DFT results

c-boron nitride, nickel atom occupying a boron lattice site, defect charge +1, total spin 1, approximate point group Cs by DFT-HSE06 -> net spin on all the B atoms 0.04 electrons, net spin on all the N atoms 0.59 electrons, net spin on all the Ni atoms 1.37 electrons